Simulation summary

Crystal	Space group	Case	Method	Result
BaRuO4	P21/c	neutral Ru vacancy, Ru-rich	r2SCAN meta-GGA	ΔEf 5.49 eV
orthorhombic perovskite CaVO3	-	(100) face, outermost layer 2 O, subsurface Ca	r2SCAN meta-GGA	site-projected magnetic moment of the outermost V atoms 0.36 μ_B